Calculated properties

At the RPBE level, an O vacancy close to the SiO2/GaN interface for the two polar orientations of GaN (2.8 Å into the amorphous SiO2 from interface 2, the N face, (000-1), of GaN against SiO2, total charge 0, reaction: Si-Si + H2 → Si-H + H-Si) (remark: one path at one site in one model; not checked against measurements) shows an energy of the initial state relative to the neutral site alone and H2 in the gas of 0.21 eV, an energy of the transition state relative to the neutral site alone and H2 in the gas of 1.65 eV and an energy of the final state relative to the neutral site alone and H2 in the gas of -0.63 eV.